Simulation summary

Calculations on LiCd2GaS4 (space group I-42m) with vdW-DF-C09 yield an average electron effective mass of 0.20 m₀.
Calculations on BaBiSe2F (space group P4/nmm) (+0.5% uniaxial strain along [110]) with HSE yield an average electron effective mass of 0.15 m₀.
With HSE, we obtain for SrNiSO6 (space group P312) (+1% biaxial strain in the (0001) plane) an average electron effective mass of 2.67 m₀.
With LDA+U, we obtain for Mg3CdO4 (space group Cmmm) an average electron effective mass of 0.27 m₀.
Calculations on C2N2O6S2 (space group C2/c) with r2SCAN+rVV10 (remark: doubtful) yield an average electron effective mass of 4.23 m₀.
Calculations on LaTlSe2 (space group R-3m) with WC yield an average electron effective mass of 1.35 m₀.
With HSE, we obtain for Gd2CN2O2 (space group P-3m1) (+1.5% biaxial strain in (0001), no Poisson relaxation) an average electron effective mass of 0.72 m₀.
Calculations on Sn2MgO3 (space group Pmn2_1) (under biaxial strain of +1% in the (001) plane) with GGA-PBEsol yield an average electron effective mass of 0.39 m₀.